tetragonal actinium protactinium sulfide (AcPaS4) (P4/mmm, #123) / r2SCAN+rVV10 / ⟨V_Bader⟩(Ac) 23.1 Å^3 / ⟨V_Bader⟩(Pa) 18.9 Å^3 / ⟨V_Bader⟩(S) 26.9 Å^3
rhombohedral DyHI2 (R3m, #160) / r2SCAN+rVV10 / energy offset between the first and second valence bands 0.34 eV
monoclinic yttrium scandium hafnium nitride (Y2ScHf3N6) (C2/m, #12) / r²SCAN / interband contribution to ε2 at 0.5 eV 21 / interband contribution to ε2 at 0.75 eV 5.8 / interband contribution to ε2 at 1 eV 2.6 / interband contribution to ε2 at 1.25 eV 1.5 / interband contribution to ε2 at 1.5 eV 0.93 / interband contribution to ε2 at 2 eV 0.51
tetragonal Sr2PdIn8 intermetallic (P4/mmm, #123) / r²SCAN (remark: metallic, and in good metals electrons carry most of the heat) / bulk-to-shear modulus ratio 1.71 / speed of longitudinal sound waves 3.44 km s⁻¹ / transverse elastic wave velocity vt 1.97 km s⁻¹ / mean sound velocity vm 2.19 km s⁻¹ / Debye temp. 220 K / κ_min 0.47 W m-1 K-1
orthorhombic Ag3SiS4 (Pmn21, #31) / r²SCAN / CIELAB lightness L* 41 / CIELAB a* 0.00 / CIELAB b* -10 / chroma in the CIE L*a*b* colour space 11
CsTbCdCl6 (P312) / r2SCAN+rVV10 shifted to the HSE06 gap (remark: 4f levels left out) / direct absorption onset at α = 1 μm⁻¹ 5.83 eV / calculated onset–gap separation (E_onset − E_gap) 0.17 eV / direct absorption onset at α = 10 μm⁻¹ 6.21 eV / α_dir(589 nm) 0.00 per μm / theoretical maximum power conversion efficiency of a 0.5 μm thick solar cell from direct absorption 0.0 %
monoclinic potassium strontium cerium selenide (K2SrCeSe4) (P2/m, #10) / r2SCAN+rVV10 / number of 3p electrons per potassium atom in filled states 6.0 / normalized first moment of the occupied K 3p projected density of states about the VBM -12.96 eV / number of 5d electrons per cerium atom in filled states 2.1 / number of 4f electrons per cerium atom in filled states 1.0 / normalized first moment of the occupied Ce 4f projected density of states about the VBM -0.66 eV / number of 4p electrons per selenium atom in filled states 4.9
monoclinic lanthanum rhodium germanide (La4RhGe) (P21/m, #11) / r²SCAN / average La Bader charge 1.00 e / average Rh Bader charge -2.07 e / average Ge Bader charge -1.92 e